Calculated properties

According to r²SCAN on rescaled RPBE geometries, interstitial F diffusion in Co (#225) (ferromagnetic phase) (remark: not checked against measurements; this functional tends to overestimate metals' moments) has a migration energy for three-dimensional diffusion excluding zero-point energy of 0.88 eV and a ZPE-corrected 3D migration barrier (ZPE from RPBE) of 0.87 eV.
According to r²SCAN+rVV10 on rescaled r²SCAN geometries, interstitial C diffusion in Ni2Si (#62) (remark: not checked against measurements) has a migration energy for three-dimensional diffusion excluding zero-point energy of 1.47 eV and a migration energy E_m for three-dimensional diffusion including r2SCAN ZPE of 1.44 eV.
At the r²SCAN+rVV10 on rescaled r²SCAN geometries level, B migration by the interstitial mechanism in RhSi (Pnma) (remark: not checked against measurements) shows a migration energy for three-dimensional diffusion excluding zero-point energy of 1.55 eV and a migration energy E_m for three-dimensional diffusion including r2SCAN ZPE of 1.52 eV.
At the RPBE on rescaled r²SCAN geometries level, interstitial O diffusion in Os (#194) (remark: the same calculation in r2SCAN missed its lab check on diffusivities; reaching this path from the most stable site may cost more) shows a migration energy for three-dimensional diffusion excluding zero-point energy of 2.09 eV and a migration energy E_m for three-dimensional diffusion including r2SCAN ZPE of 2.05 eV.
At the r2SCAN level, interstitial B diffusion in RuAl (#221) (remark: not checked against measurements) shows a migration energy for three-dimensional diffusion excluding zero-point energy of 1.40 eV and a ZPE-corrected migration barrier for 3D diffusion of 1.36 eV.
According to r2SCAN, O migration by the interstitial mechanism in IrSi (Pnma) (remark: not checked against measurements; one hop wasn't confirmed by a DFT saddle, so a barrier may be higher) has a migration energy for three-dimensional diffusion excluding zero-point energy of 1.09 eV and a ZPE-corrected migration barrier for 3D diffusion of 1.06 eV.
According to r²SCAN+rVV10 on rescaled r²SCAN geometries, interstitial H diffusion in TiC (#225) (remark: not checked against measurements) has a migration energy for three-dimensional diffusion excluding zero-point energy of 0.56 eV and a migration energy E_m for three-dimensional diffusion including r2SCAN ZPE of 0.35 eV.
At the RPBE on rescaled r²SCAN geometries level, interstitial O diffusion in Nb (#229) (remark: the same calculation in r2SCAN missed its lab check on diffusivities) shows a migration energy for three-dimensional diffusion excluding zero-point energy of 0.96 eV and a migration energy E_m for three-dimensional diffusion including r2SCAN ZPE of 0.94 eV.